compound & space group & system & theory & remark & surface energy per unit area [J/m^2] \\
\hline
orthorhombic NbPtGe (111) surface & No. 62 & - & r²SCAN & perhaps lowered by a distortion & 1.6 \\
triclinic Lu7BiMo4O24 (01-3) surface & No. 1 & - & r2SCAN+U & may be polar & 1.0 \\
Mo4N2H & P-3m1 & (01-12) surface & r²SCAN & - & 2.8 \\
monoclinic Li2Ti5N7 (10-1) surface & No. 12 & - & r²SCAN & - & 1.3 \\
Mg4Pt7Ga6 & Im-3m & (110) surface & r²SCAN & - & 1.4 \\
rhombohedral CdIn4P4Se (11-23) surface & No. 160 & - & r2SCAN+rVV10 & may be polar & 0.9 \\
cubic PtZn3 (221) surface & No. 221 & - & r²SCAN & - & 1.1 \\
tetragonal CdIn2GeAs4 (001) surface & No. 82 & - & r2SCAN+rVV10 & - & 0.8 \\
tetragonal Cu2SiP2 (112) surface & No. 122 & - & r²SCAN & - & 0.9 \\
trigonal CsIn2Sb2 (11-22) surface & No. 164 & - & r2SCAN+rVV10 & - & 0.4 \\
orthorhombic KPbBi (102) surface & No. 62 & - & r2SCAN+rVV10 & may be polar & 0.3 \\
triclinic Ga3OCl5 (001) surface & No. 2 & - & r2SCAN+rVV10 & - & 0.1 \\
orthorhombic indium monoxide (InO) & No. 61 & (021) facet & r²SCAN & - & 0.9 \\
tetragonal Li2ZnSnTe4 (114) surface & No. 82 & - & r2SCAN+rVV10 & perhaps lowered by a distortion & 0.5 \\
MgFe2PdO6 & R3 & (01-12) surface & r2SCAN+U & may be polar & 1.4 \\
HfTa8MoGa2 & Cccm & (001) surface & r²SCAN & - & 2.4 \\
trigonal InGaTeO6 (0001) surface & No. 149 & - & r²SCAN & - & 1.3 \\
orthorhombic Sc3InO2 (012) surface & No. 59 & - & r²SCAN & - & 1.2 \\
tetragonal BC2P (001) surface & No. 122 & - & r²SCAN & - & 3.0 \\
cubic CoIr2S4 (100) surface & No. 227 & - & r2SCAN+rVV10 & may be polar & 1.3 \\
trigonal BeGa2ThN4 (10-11) surface & No. 152 & - & r²SCAN & may be polar & 1.6 \\
trigonal Mg6HfN2 (0001) surface & No. 164 & - & r²SCAN & - & 0.6 \\
monoclinic Ca3Mg5Zn10 (201) surface & No. 9 & - & r²SCAN & - & 0.9 \\
monoclinic Pd5Au2O8 (100) surface & No. 14 & - & r²SCAN & may be polar & 1.3 \\
orthorhombic GaTeBr (010) surface & No. 58 & - & r2SCAN+rVV10 & - & 0.1 \\
CdSeS & P213 & (210) surface & r2SCAN+rVV10 & - & 0.6 \\
monoclinic GeSiB5 (20-1) surface & No. 5 & - & r2SCAN+rVV10 & - & 2.2 \\
orthorhombic BeGa2O4 (100) surface & No. 62 & - & r²SCAN & - & 1.3 \\
PtSnS3 & R-3 & (0001) surface & r2SCAN+rVV10 & - & 0.2 \\
WFeSi & F-43m & (100) surface, no spin & r²SCAN & may be polar & 3.4 \\
orthorhombic K3CuSn4 (010) surface & No. 59 & - & r²SCAN & - & 0.2 \\
PbBrCl & Pnma & (102) surface & r²SCAN & - & 0.2 \\